crystal & space group & case & theory & remark & result \\
\hline
α-alumina & R-3c, #167 & Hg atom occupying an Al lattice site (HgAl), net spin 1 μB at charge -2 and 0 μB at charge -3 & HISS & - & mass-weighted displacement ΔQ between the charge states (-2/-3) 2.33 amu^½ Å; largest displacement of an atom between the charge states (-2/-3) 0.15 Å \\
β-gallium oxide & - & pair made of a S atom occupying an O lattice site and a vacancy on the O sublattice (SO–VO), on the O site with 3 Ga neighbours at a mean 1.91 Å and the O site with 4 Ga neighbours at a mean 2.01 Å, net spin 1 μB at charge +3 and 0 μB at charge +2 & r²SCAN & one charge is never the lowest (negative U); the same atoms are lower as another defect; the pair isn't bound at some charges; one charge would lose its carrier to a band & mass-weighted displacement ΔQ between the charge states (+3/+2) 2.43 amu^½ Å; largest displacement of an atom between the charge states (+3/+2) 0.25 Å \\